When Ti₅Se₄ [No. 87] is calculated with PBEsol, the length of lattice vector a is 9.594 Å and the c is 3.425 Å.